formula, symmetry, system, method, calculated energy band gap [eV]
ZrPo, "P6_3/mmc, No. 194", +1.5% uniaxial strain along [1-100], DFT-PBEsol, 0.00
AuZn5, P4/mmm, -, hybrid DFT (HSE06), 0.00